DFT results

According to rev-vdW-DF2, the reaction BN* → B* + N* on Si-terminated C54-TiSi2(111) (remark: not checked against measurements; the surface itself rearranges) has a reaction energy for separately adsorbed reactants and products of -0.10 eV.
According to r²SCAN+rVV10//rev-vdW-DF2, the reaction Ru(CH2CHCH2)2(cod)* + H* → Ru(CH2CHCH2)(cod)* + CH3CHCH2* on Ru(0001) (cod: 1,5-cyclooctadiene) (remark: this method puts whole depositions too far uphill) has a reaction energy for separately adsorbed reactants and products of -2.26 eV.
At the rev-vdW-DF2 level, the reaction CHCC* → CH* + C2* on Mo/Si-terminated tetragonal MoSi2(110) (remark: not checked against measurements) shows a reaction energy for separately adsorbed reactants and products of -0.93 eV.
According to RPBE//rev-vdW-DF2, CH3CHOH(a) → CH3CHO(a) + H(a) on the Ir(111) facet (remark: not checked against measurements) has a reaction energy for separately adsorbed reactants and products of 0.10 eV.
At the optB88-vdW//rev-vdW-DF2 level, the MoO(OH)* fragmentation step giving MoO* + OH* on an Mo(321) slab (remark: this method puts whole depositions too far uphill) shows a reaction energy for separately adsorbed reactants and products of -0.48 eV.
According to rev-vdW-DF2//r²SCAN+rVV10, the reaction [C5H7O2]* + WCl5 → Cl* + [C5H7O2]WCl4* at a full inhibitor layer of acetylacetone (enol) (bound by Hacac + OH* → C5H7O2* + H2O; 3.6 per nm²), less one molecule per cell, on amorphous Al2O3 film surface with an areal OH density of 7.2/nm² (1.11 nm² of surface per supercell) (remark: not checked against measurements; a surface atom is drawn up, over an unknown barrier; includes a rearrangement of the surface; one patch of a glass that a learned potential made; the slab has a lower form) has an E(adsorbed products) − E(separated reactants) of -1.17 eV.
At the r²SCAN+rVV10//rev-vdW-DF2 level, the reaction Rh(Me-amd)* → Rh* + Me-amd* on Rh(111) (Me-amd: N,N'-dimethylacetamidinate) (remark: this method puts whole depositions too far uphill; the slab's lower magnetic state isn't used) shows a reaction energy for separately adsorbed reactants and products of 0.08 eV.
At the r²SCAN+rVV10//rev-vdW-DF2 level, loss of one H atom from adsorbed CH3CHCH to the surface, forming CH2CHCH* and H*, on Si-terminated CoSi2(111) (remark: not checked against measurements) shows a reaction energy for separately adsorbed reactants and products of 0.07 eV.